Computed values

Within DFT-r2SCAN, a Zn atom (neighbours O at 1.98, 2.00 and 2.00 Å; H at 1.66 Å; nearest metal Zn at 2.66 Å; 1.66 Å from the defect) at an O vacancy holding two H (charge +2; as one H on metal and a hydroxyl; the missing O was bonded to 1 Ga and 3 Zn; nearest metals Zn at 1.8 Å, Zn at 1.9 Å, Zn at 2.7 Å, Ga at 3.1 Å and In at 3.4 Å) in InGaZnO₄ in the amorphous phase (remark: such values missed their lab check; a learned potential made the glass) is found to have a ⁶⁷Zn quadrupolar coupling constant C_Q of -12.5 MHz and an electric field gradient asymmetry parameter of 0.52. A Zn atom (bonded to 4 O; 2.42 Å from the defect) at interstitial H (charge +1; as a hydroxyl; nearest metals Zn at 2.3 Å, Zn at 2.4 Å, Zn at 2.4 Å, Zn at 2.6 Å and Zn at 2.6 Å) in amorphous In-Zn oxide (In:Zn = 1:3) was studied in LAK on r²SCAN geometries (remark: such values missed their lab check; a learned potential made the glass; the sign means little, as η is near 1), where its ⁶⁷Zn quadrupolar coupling constant C_Q equals 15.6 MHz. Within LAK on r²SCAN geometries, a Zn atom (bonded to 4 O; 3.28 Å from the defect) at an O vacancy holding one H (charge +1; as H on metal; the missing O was bonded to 1 Ga and 3 Zn; nearest metals Zn at 1.8 Å, Zn at 1.9 Å, Zn at 2.3 Å, Ga at 2.8 Å and Zn at 3.3 Å) in amorphous In-Ga-Zn oxide (In:Ga:Zn = 1:3:6) (remark: such values missed their lab check; a learned potential made the glass) is found to have a ⁶⁷Zn quadrupolar coupling constant C_Q of -16.0 MHz. Within HSE06 on r²SCAN geometries, a Zn atom (bonded to 5 O at 2.01 to 2.15 Å) in amorphous indium-zinc oxide (1:5 In:Zn) (defect-free, melt-quenched sample 2) (remark: such values missed their lab check; a learned potential made the glass) is found to have a ⁶⁷Zn quadrupolar coupling constant C_Q of 16.4 MHz.